{"compound": "diamond cubic Si", "space_group": "Fd-3m", "system": "Pt on Si's site next to Te on Si's site, in its lowest form at each charge", "method": "DFT-r2SCAN", "(1+/2+) double donor level above the valence band [eV]": 0.10, "dε(+2/+1)/dP, referenced to the VBM [meV/GPa]": -1, "d(E_C − E_T)/dp, +2/+1 level [meV/GPa]": -17}
{"compound": "outward P diffusion at Si-terminated C54 TiSi2(111)", "system": "a < b < c axes, 1.5 P atoms/nm² coverage, out of the favoured site at most 2.15 Å below the surface into the favoured surface site", "method": "RPBE on rescaled rev-vdW-DF2 geometries", "remark": "not checked against measurements; the clean surface is partly reconstructed; a host atom moved far off its site; metastable, as a structure with a displaced host atom lies over 1 eV lower; the saddle leads to a state with a displaced host atom", "overall classical barrier height (ZPE excluded) [eV]": 0.62}
{"compound": "amorphous phase of In-Ga-Zn-O with 1:1:2 cation stoichiometry", "system": "O atom (bonded to 1 Ga and 3 Zn; 2.51 Å from the defect) at interstitial H (charge -1; as H on metal; nearest metals Ga at 1.6 Å, In at 2.2 Å, Zn at 2.6 Å, Zn at 2.7 Å and Ga at 3.6 Å)", "method": "DFT-r2SCAN", "remark": "such values missed their lab check; a learned potential made the glass; usually not the lowest form at this charge; includes a lasting rearrangement of the glass", "¹⁷O QCC (C_Q) [MHz]": -1.79, "quadrupole asymmetry parameter η": 0.46}
{"compound": "atomic Cl adsorbed on Co/Si-terminated CoSi(100) precovered with 0.6 iPr-dad per nm²", "system": "1.56 nm² cell, iPr-dad: 1,4-diisopropyl-1,4-diazabutadiene", "method": "RPBE//rev-vdW-DF2", "remark": "the same calculation in rev-vdW-DF2 missed its lab check on clean surfaces; the clean surface's cell may differ in width", "coverage-induced change in adsorption energy from the clean surface (positive if weaker) [eV]": -0.02}
{"compound": "amorphous In-Ga-Zn oxide (In:Ga:Zn = 2:1:2)", "system": "O atom (bonded to 2 In and 1 Zn; 2.97 Å from the defect) at an O vacancy holding one H (charge +1; as H on metal; the missing O was bonded to 2 In and 1 Zn; nearest metals In at 2.0 Å, Zn at 2.1 Å, In at 2.1 Å, Zn at 2.9 Å and Ga at 3.6 Å)", "method": "DFT-r2SCAN", "remark": "not checked against measurements; a learned potential made the glass; without the cell's charged background, about 0.2 eV higher per unit of positive charge; with the core hole its sign may differ", "initial-state oxygen 1s core-electron binding energy minus its mean value in the film without defects [eV]": -0.36, "ΔE_B(O 1s, initial state) with respect to the same site in the defect-free cell [eV]": 0.35}
{"compound": "Sr4Sn3O10 (Ruddlesden-Popper)", "system": "stress-free cell, P21/c, ideal RP setting with a ≤ b, monodomain state at 0 K, mechanically clamped", "method": "r2SCAN+rVV10 with PBEsol's Born charges and ε∞", "remark": "not checked against measurements; the Ruddlesden-Popper cell can't hold tilts that may lower it", "secant permittivity along b between ±1 MV/cm": 17.3, "field-induced polarization along b at 1 MV/cm [μC cm⁻²]": 1.44, "stored energy density at 1 MV/cm along the b axis [J/cm³]": 0.72}
{"compound": "fluorinated monoclinic HfO2(-111), with 18.3 F per nm²", "system": "reaction Hf(OH)2* + 2 F* → Hf vacancy + HfF2(OH)2(g) at a top Hf atom (originally bonded to 6 F; already out on the surface, 6.3 Å from its lattice site), in a rebuilt form of the surface, 1.31 nm² cell", "method": "HSE06-D3(BJ)//r2SCAN+rVV10", "remark": "not checked against measurements; the surface has many rebuilt forms, and lower ones may exist; the surface is metastable, as it has a lower form", "E_des of the etch product [eV]": 2.96}
{"compound": "all-amorphous Al2O3-on-InGa3Zn2O8 stack", "system": "In atom (bonded to 5 O at 2.00 to 2.23 Å; 2.8 Å from the defect's centre; 1.6 Å into the amorphous InGa3Zn2O8 from the interface) at an O vacancy with added 2 H (charge +4; 0.4 Å into the amorphous Al2O3 from the interface) in a stack", "method": "PBEsol ΔSCF on HSE06 geometries", "remark": "atoms' shifts narrowly missed their lab check; one small model of the interface; includes a wider rearrangement of the stack; an unsure alignment; the passivant doesn't stay bonded at the defect", "XPS binding-energy shift of In 3d from the same atom's defect-free value [eV]": 1.10, "In 3d initial-state shift referenced to the same atom without the defect [eV]": 1.21, "ΔE_B^final(In 3d), screening term only, vs. the same atom without the defect [eV]": -0.11}